SevenNet-0+D3(BJ) (machine-learned potential) run on lithium sodium tantalum oxide LiNaTa₂O₆ [R3] finished: G_VRH = 70.50 GPa, Hill-averaged Young's modulus = 176.0 GPa, elastic stiffness constant C11 = 206.3 GPa, elastic stiffness constant C12 = 52.94 GPa, elastic stiffness constant C13 = 78.86 GPa, elastic stiffness constant C33 = 218.6 GPa
MACE-MPA-0 (machine-learned potential) run on HfZr3S8 [R-3m] finished: G_VRH = 58.42 GPa, Hill-averaged Young's modulus = 142.2 GPa, elastic stiffness constant C11 = 270.5 GPa, elastic stiffness constant C12 = 48.71 GPa, elastic stiffness constant C13 = 7.78 GPa, elastic stiffness constant C33 = 138.3 GPa